- Tl2NpCl6 (P21/c): r2SCAN+U mean Bader charge on thallium atoms 0.79 e, mean Bader charge on neptunium atoms 2.34 e, mean Bader charge on chlorine atoms -0.65 e
- intermetallic SrMg2Bi2 (I4/mmm): r2SCAN+rVV10 number of electrons in occupied 6s states per Bi atom 1.9, occupied Bi 6s band centre relative to the VBM -10.96 eV, number of electrons in occupied 6p states per Bi atom 4.8, occupied Bi 6p band centre relative to the VBM -2.43 eV
- C20H24CuN18O8 (P-1): r2SCAN+rVV10 C44 7.1 GPa, C55 7.0 GPa, C66 9.2 GPa, C14 0.4 GPa, C15 3.0 GPa, C16 -3.6 GPa
- EuNiIO6 (P312): DFT-r2SCAN local magnetic moment on Eu 6.13 μB, local magnetic moment on Ni 1.50 μB, local magnetic moment on O 0.02 μB
- Bi4ZnO9 (P2/c): DFT-r2SCAN CB effective mass me* at 12° from the a* direction 0.77 m_e, electron mass parallel to the b-axis 1.5 m_e, electron effective mass in a direction tilted 12 degrees from the c axis 4.1 m_e
- scandium platinum gallium germanide Sc3PtGa3Ge2 (P-62m): DFT-r2SCAN mean Bader charge on scandium atoms 1.51 e, mean Bader charge on platinum atoms -1.76 e, mean Bader charge on gallium atoms 0.08 e, mean Bader charge on germanium atoms -1.50 e
- Rb2CuICl3 (Aea2): r2SCAN+rVV10 mh* along b 1.4 m_e, effective hole mass parallel to a 1.4 m_e
- intermetallic Y3RhCu3 (C2/m): DFT-r2SCAN resistivity × MFP, worst axis 28.4 ×10⁻¹⁶ Ω m²